Calculated properties

La3Ni2In3 in P-62m by r2SCAN → bulk modulus 64 GPa